crystal, symmetry, system, method, remark, smallest-magnitude ⁹³Nb A-tensor eigenvalue [MHz], principal component of A(⁹³Nb) with the second-largest absolute value [MHz], largest-magnitude principal value of the ⁹³Nb hyperfine tensor [MHz], core-polarisation (CP) term in the isotropic HFCC of niobium-93 [MHz]
monoclinic HfO2, P21/c, "C on O's site next to Nb on Hf's site, charge +2, spin 1/2, on the O site with 3 Hf at a mean 2.08 Å, about C1 symmetry, nucleus: Nb with 6 O at 1.99 to 2.19 Å and 1 C at 2.02 Å, part of the defect, 2.02 Å from the atom with the most spin", HSE, "transition-metal guests' couplings missed their lab check; much of the isotropic part may be the PAW potential's error; the PAW potential put a test molecule's isotropic part far off; the orbital term is left out, and may be large", -14.6, 20.0, 33.8, -3.54